First-principles data

Crystal, Symmetry, System, Theory, Remark, Result
alpha-quartz silica, #154, "B_Si–Na_i, charge 0, C1 symmetry, local vibrational mode: the 3rd highest of 3, in a phonon gap", r²SCAN, may lie within the host's longitudinal optical band, share of the mode's kinetic energy (on the defect's B) 0.65; share of the mode's kinetic energy (on a nearby Si) 0.10; share of the mode's kinetic energy (on an O 1.45 Å from the defect's B) 0.04; share of the mode's kinetic energy (on an O 1.50 Å from the defect's B) 0.03; share of the mode's kinetic energy (on an O 1.51 Å from the defect's B) 0.02; share of the mode's kinetic energy (on an O 1.43 Å from the defect's B) 0.02
Al(CH3)Cp adsorbed on Al/Ni-terminated NiAl(110), -, -, rev-vdW-DF2, -, net Bader charge on the adsorbate 0.44 e; work function change on adsorption (one adsorbate per 0.94 nm²) -0.45 eV; highest harmonic wavenumber of the adsorbate 3128 cm-1
Hf3Si2, P4/mbm, -, rev-vdW-DF2, -, shortest Hf-Hf distance 3.167 Å; shortest Hf-Si distance 2.709 Å; shortest Si-Si distance 2.459 Å
amorphous GaZnO_x (Ga/Zn = 1/1), -, "Zn atom (neighbours O at 1.94, 1.97, 1.97 and 2.04 Å; nearest metal Zn at 2.97 Å; 2.79 Å from the defect) at interstitial H (charge 0; as H on metal; nearest metals Zn at 1.8 Å, Zn at 1.9 Å, Zn at 2.2 Å, Zn at 2.6 Å and Zn at 2.8 Å)", HSE06 on r2SCAN geometries, a learned potential made the glass; the structure isn't a minimum in HSE06; this form is never the stable one in HSE06, net s spin on the atom (in its PAW sphere) -0.001 electrons; net p spin on the atom (in its PAW sphere) -0.001 electrons; net d spin on the atom (in its PAW sphere) 0.000 electrons